Task: estimate the r2SCAN+rVV10 result for polar orthorhombic (Pca21) Hf0.5Zr0.5O2 with Gd on 6.25% of the cation sites, Sc on 6.25% of the cation sites and compensating vacancies on 3.12% of the O sites (stress-free, one quasi-random Hf14Zr14Gd2Sc2O62 cell) (remark: not checked against measurements; the polar phase is strongly distorted).
Answer: lattice constant a 5.216 Å, lattice constant b 5.075 Å and lattice constant c 5.110 Å

Task: estimate the DD-PBE0 on HSE06 geometries result for P at the Hf position in monoclinic hafnia in P21/c (charge 0, spin 1/2, about C1 symmetry, nucleus: O with 1 P at 1.57 Å and 2 Hf at 2.21 to 2.29 Å, 1.57 Å from the atom with the most spin) (remark: this charge is never the stable one).
Answer: isotropic ¹⁷O hyperfine coupling a -46.3 MHz, axial ¹⁷O hyperfine coupling b (A∥ = a + 2b) -15.1 MHz, quadrupole coupling eQVzz/h of ¹⁷O -6.01 MHz and net spin on the atom (in its Voronoi cell) 0.082 electrons

Q: What does HSE give for a substitutional Cd impurity in silicon (Si) (most stable geometry for each charge state)?
A: The isotropic principal value of the elastic dipole (positive if it expands the crystal) (charge -2, Fermi level at the valence band top) is 6.0 eV.

Task: estimate the r²SCAN result for an O atom (of a hydroxyl; neighbours In at 2.10 Å (which has 5 O), Ga at 2.22 Å (5 O), In at 2.28 Å (7 O); H at 1.011 Å; 1.01 Å from the defect) at interstitial H (charge -1; as a hydroxyl; nearest metals In at 2.4 Å, Zn at 2.5 Å, Ga at 2.6 Å, Zn at 2.9 Å and In at 3.0 Å) in amorphous InGaZnO4 (remark: such values missed their lab check; a learned potential made the glass; the structure isn't a minimum in HSE06; it may ionize in a larger cell; metals trap two of the electrons, and in HSE06 such forms are almost never as stable as charge +1; the sign means little, as η is near 1).
Answer: quadrupole coupling C_Q of ¹⁷O 5.59 MHz and field-gradient asymmetry η 0.78

Task: estimate the r2SCAN+rVV10 result for NH2 on Ge(100)-(2×1) with each dimer atom capped by a single Cl (coverage 0.78 per nm², reacted: its N on 2 Ge, inserted into a surface bond, and in the surface 1 Ge-Ge bond opened) (remark: not checked against measurements; electrons probably enter the slab's conduction band, so it's sensitive to the cell and method; other products may be lower).
Answer: reactive adsorption energy from the gas (negative if exothermic) -1.98 eV

Q: What does r2SCAN+rVV10 give for an isolated S adatom on Cu(111)?
A: The distance to the nearest Cu atom (at its lowest site) is 2.21 Å, the height above the clean surface's outermost atom (at its lowest site) is 1.65 Å, the Bader charge (at its lowest site) is -0.64 e, the magnitude of its Hirshfeld spin moment (at its lowest site) is 0.00 μB and the energy in the hcp hollow less that in the fcc hollow is 0.040 eV.

Q: What does PBEsol ΔSCF on r2SCAN+rVV10 geometries give for a C atom (bonded to 2 H, O and C) of intact adsorbed SiMe3(OEt) on dried amorphous SiO2, with strained, exposed Si and 1.4 free OH per nm² (coverage 0.69 per nm²) (remark: not checked against measurements; one small patch, and a learned potential made the glass; the surface is metastable, as it has a lower form)?
A: The core-level C 1s binding-energy shift (relative to C bonded to 2 H, O and C in gaseous SiMe3(OEt)) is 0.84 eV.

Q: What does RPBE//r2SCAN+rVV10 give for HF-treated TiO2 anatase (101) (bare before treatment, 5.2 HF/nm² adsorbed) (cell area 1.16 nm²)?
A: The shift of the vacuum level from the unmodified surface (against the potential deep in the slab) is 0.21 eV.

Q: What does r2SCAN + a Boltzmann size-effect model give for NiZnSb in F-43m ((110) top surface, current in that plane and perpendicular to [1-10], single crystal with fully diffuse surfaces) (remark: not checked against measurements; its bulk resistivity comes from a calculation that missed its lab check)?
A: The thin-film resistivity at 295 K (5 nm thick) is 14.8 μΩ cm, the thin-film resistivity at 295 K (10 nm thick) is 11.5 μΩ cm and the thin-film resistivity at 295 K (20 nm thick) is 9.69 μΩ cm.

Task: estimate the r2SCAN+rVV10 result for the AbA-CaC-AbA polytype of 3-layer MoS2 (atomic planes listed from the bottom, A/B/C for anions and a/b/c for cations) (remark: not checked against measurements).
Answer: valence band maximum relative to the vacuum above (at Γ) -5.619 eV, share of the valence band maximum on layer 1 from the bottom 22 %, share of the valence band maximum on layer 2 from the bottom 56 %, share of the valence band maximum on layer 3 from the bottom 22 %, conduction band minimum relative to the vacuum above (at K) -4.442 eV and share of the conduction band minimum on layer 1 from the bottom 0.00 %

Q: What does HSE give for interstitial molecular O2 in amorphous In-Ga-Zn-O with In:Ga:Zn of 1:1:2 (void-adjacent sites (mean), Fermi energy at the CB minimum, w.r.t. O2 gas) (remark: a learned potential made the glass; not checked against measurements, and a related check on crystals missed; without dispersion)?
A: The formation energy (charge 0) is 0.98 eV, the formation energy (charge -1) is 0.40 eV and the formation energy (charge -2) is -0.12 eV.

Q: What does ωB97X-D3(BJ) give for gaseous MgCp(SH) (name: (cyclopentadienyl)(sulfanyl)magnesium)?
A: The zero-point energy is 2.542 eV.

Task: estimate the rev-vdW-DF2 result for cyclo[C(CH2CH3)(SiCl)CHCHCHCH] adsorbed on Ni/Si-terminated NiSi(010) (axes b < a < c).
Answer: net Bader charge on the adsorbate -1.14 e, work function change on adsorption (one adsorbate per 1.16 nm²) -0.49 eV and highest harmonic wavenumber of the adsorbate 3087 cm-1

Task: estimate the LC-ωPBE-D3(BJ)/SMD//B3LYP-D4 with no outer waters and a literature proton hydration energy result for the dissociation of aqueous [Ru(C2H5O7P2)(H2O)4] into H⁺ and [Ru(C2H5O7P2)(OH)(H2O)3]⁻ (ligand, in any protonation state: 1-hydroxyethane-1,1-diphosphonate) (remark: the same calculation in ωB97M-V/SMD missed its lab check; the method's mean absolute error on like measurements is 4.1 log units).
Answer: pKa at 25 °C 4.4

Q: What does optB88-vdW//r2SCAN+rVV10 give for the reaction Ru(tmm)(CO)3 → Ru(tmm)(CO)2* + CO (Ru(tmm)(CO)3 = tricarbonyl(trimethylenemethane)ruthenium) at a full inhibitor layer of aniline (bound by aniline + OH* → C6H6N* + H2O; 2.3 per nm²), less one molecule per cell, on hydroxylated monoclinic ZrO2(-111), with 4.5 bridging OH per nm² (1.33 nm² cell) (remark: not checked against measurements)?
A: The reaction energy (from the separated reactants to the adsorbed products) is 0.07 eV and the reaction energy (from the separated reactants to the separated products) is 0.01 eV.

Task: estimate the RPBE//r2SCAN+rVV10 result for the reaction N-WF5* + NH3 → N-WF4(NH2)* + HF (co-reactant's ligand exchange; following N-H* + WF6 → N-WF5* + HF; the grafted W is bonded to one N of the surface; one surface proton has also moved) on β-Si3N4(0001) with 6.0 NH2 and 6.0 NH per nm² (1.50 nm² cell) (remark: r2SCAN+rVV10 missed its lab check on barriers).
Answer: activation barrier (from the adsorbed state) 0.92 eV, transition-state energy (relative to the separated reactants) 0.99 eV, reverse barrier (from the adsorbed products) 0.35 eV and overall barrier (largest rise from any state to a later one, desorption included) 0.99 eV